Computed values

compound & space group & case & theory & remark & result \\
\hline
InAgAu2Co & P3m1 & (11-20) surface plane, slab thickness = 4.3 Å & HSE06 hybrid DFT & - & density of states within about 0.2 eV of the Fermi level 0.293 states/eV per atom; spin polarisation near the Fermi level -17.33 %; largest spin moment on one atom 1.990 μB \\
ZnPtBa & P63/mmc & Cd_Zn, 1/12 substitution & DFT (PBEsol) & - & substitution energy 0.3 eV \\
Ga2Se2Te & I41md & Hf_Ga, 1/12 substitution & r2SCAN meta-GGA & - & lattice constant a 7.397 Å; lattice constant c 10.88 Å; mean distance from the doped site to its 4 nearest neighbours 2.584 Å; change in volume per atom 2.174 % \\
ZnAuPd3 & C2/c & - & SevenNet-0 (machine-learned potential) & - & bulk modulus 157 GPa \\
Rh2V & Pnma & (1 0 0) surface plane, slab thickness = 10.3 Å & DFT (PBEsol) & - & surface energy 2.8 J/m² \\
Ba3Si2As4 & C2/c & (0 0 1) surface plane, slab thickness = 9.7 Å & HISS+SOC & doubtful: it includes the strain energy of another functional's geometry & surface energy 0.4 J/m² \\
GaSF & - & sheet & r2SCAN+D4 & doubtful & ionization energy 7.4 eV \\
Fe2NbZrP2 & Pmn21 & - & DFT-LDA & - & calculated band gap 0.0 eV \\